Simulation summary

Q: What does r²SCAN give for BaSbAsO₆ in P312, no. 149?
A: The polycrystalline shear modulus in the Voigt-Reuss-Hill approximation is 49.79 GPa, the VRH Young's modulus is 129.6 GPa, the C11 is 238.9 GPa, the C12 is 105.7 GPa and the C13 is 54.90 GPa.

Q: What does PET-OMat-S (machine-learned potential) give for Ca2FeRu3Si2P2 in Iba2?
A: The polycrystalline shear modulus in the Voigt-Reuss-Hill approximation is 75.40 GPa, the VRH Young's modulus is 184.7 GPa, the maximum phonon frequency at Γ (simulation cell) is 415.2 cm-1, the configurational energy (C2 ordering taken as zero) is -0.327 meV per atom, the Hill-averaged Poisson ratio is 0.225 and the polycrystalline longitudinal sound velocity is 6.089 km/s.

Task: estimate the PET-OMat-S (machine-learned potential) result for MgAg₂GeS₄ in I-42m, no. 121.
Answer: polycrystalline shear modulus in the Voigt-Reuss-Hill approximation 17.79 GPa, VRH Young's modulus 48.21 GPa, C11 68.32 GPa, C12 48.89 GPa, C13 47.67 GPa and C33 75.00 GPa

Q: What does MACE-MPA-0 (machine-learned potential) give for V₂CrRh₉ in P4/mmm, no. 123 (on the lattice of V2CrCo9)?
A: The polycrystalline shear modulus in the Voigt-Reuss-Hill approximation is 288.1 GPa, the VRH Young's modulus is 769.9 GPa, the C11 is 1069 GPa, the C12 is 643.5 GPa, the C13 is 642.4 GPa and the C33 is 1063 GPa.

Task: estimate the PET-MAD-S 1.6 (machine-learned potential) result for MgZn₃SeTe₃ in P3m1, no. 156 (on the lattice of MgCd3SeTe3).
Answer: polycrystalline shear modulus in the Voigt-Reuss-Hill approximation 16.62 GPa, VRH Young's modulus 39.73 GPa, C11 42.43 GPa, C12 12.45 GPa, C13 7.56 GPa and C33 55.99 GPa

Task: estimate the r²SCAN result for Ba₂LaBiO₆ in C2/m, no. 12.
Answer: polycrystalline shear modulus in the Voigt-Reuss-Hill approximation 43.33 GPa, VRH Young's modulus 115.4 GPa, Hill-averaged Poisson ratio 0.332, polycrystalline longitudinal sound velocity 4.965 km/s and aggregate shear-wave velocity V_S 2.489 km/s

Q: What does PBEsol give for BaSrPCl in R3m?
A: The polycrystalline shear modulus in the Voigt-Reuss-Hill approximation is 18.37 GPa, the VRH Young's modulus is 46.30 GPa, the C11 is 62.87 GPa, the C12 is 20.81 GPa and the C13 is 21.29 GPa.

Task: estimate the PET-OMat-S (machine-learned potential) result for CoNiCu₃ in Fmm2, no. 42 (Fmm2 order).
Answer: polycrystalline shear modulus in the Voigt-Reuss-Hill approximation 65.35 GPa, VRH Young's modulus 172.6 GPa, maximum phonon frequency at Γ (simulation cell) 276.2 cm-1, configurational energy (I4mm ordering taken as zero) 1.375 meV per atom, Hill-averaged Poisson ratio 0.321 and polycrystalline longitudinal sound velocity 5.249 km/s

Task: estimate the SOGGA result for HgCd₃S₃Te in R3m, no. 160.
Answer: polycrystalline shear modulus in the Voigt-Reuss-Hill approximation 14.59 GPa, VRH Young's modulus 40.25 GPa, C11 80.42 GPa, C12 45.46 GPa, C13 40.75 GPa and C33 86.90 GPa

Q: What does MACE-MPA-0 (machine-learned potential) give for Ti₂CrZn in P4/mmm, no. 123?
A: The polycrystalline shear modulus in the Voigt-Reuss-Hill approximation is 37.37 GPa, the VRH Young's modulus is 101.0 GPa, the C11 is 179.3 GPa, the C12 is 68.14 GPa, the C13 is 95.90 GPa and the C33 is 137.5 GPa.

Task: estimate the PET-OMat-S (machine-learned potential) result for V₂WCr₂ in R-3m, no. 166.
Answer: polycrystalline shear modulus in the Voigt-Reuss-Hill approximation 71.23 GPa, VRH Young's modulus 193.1 GPa, C11 312.9 GPa, C12 166.2 GPa, C13 185.8 GPa and C33 296.4 GPa

Task: estimate the PET-MAD-S 1.6+D3(BJ) (machine-learned potential) result for Te2As2Se in R-3m.
Answer: polycrystalline shear modulus in the Voigt-Reuss-Hill approximation 18.75 GPa, VRH Young's modulus 46.84 GPa, C11 75.12 GPa, C12 22.21 GPa, C13 16.64 GPa and C33 37.01 GPa

Task: estimate the EAM (force field) result for FeCo2Ni in I4/mmm.
Answer: polycrystalline shear modulus in the Voigt-Reuss-Hill approximation 56.18 GPa, VRH Young's modulus 151.1 GPa, C11 195.6 GPa, C12 140.1 GPa, C13 150.2 GPa and C33 183.6 GPa

Task: estimate the PBEsol result for HfS₂ (hafnium disulfide) in Pca2₁, no. 29.
Answer: polycrystalline shear modulus in the Voigt-Reuss-Hill approximation 47.39 GPa, VRH Young's modulus 123.0 GPa, Hill-averaged Poisson ratio 0.298, polycrystalline longitudinal sound velocity 4.829 km/s and aggregate shear-wave velocity V_S 2.592 km/s

Task: estimate the SevenNet-0 (machine-learned potential) result for Rh4CoAl5 in P4/mmm.
Answer: polycrystalline shear modulus in the Voigt-Reuss-Hill approximation 47.06 GPa, VRH Young's modulus 130.3 GPa, C11 234.4 GPa, C12 165.9 GPa, C13 167.0 GPa and C33 222.5 GPa

Task: estimate the PET-OMAD-S (machine-learned potential) result for Ca₂MgTe₃ in Immm, no. 71.
Answer: polycrystalline shear modulus in the Voigt-Reuss-Hill approximation 26.99 GPa, VRH Young's modulus 66.66 GPa, Hill-averaged Poisson ratio 0.235, polycrystalline longitudinal sound velocity 4.112 km/s, aggregate shear-wave velocity V_S 2.420 km/s and θ_D from the mean sound velocity 259.1 K